Simulation summary

Compound; Space group; Method; Remark; Result
Ru2FeSn; Fm-3m; r2SCAN; doubtful; "density of states within about 0.2 eV of the Fermi level 0.463 states/eV per atom; spin polarisation near the Fermi level 15.34 %"
LaLuSc2O6; No. 121; PBE; -; formation energy -3.40 eV/atom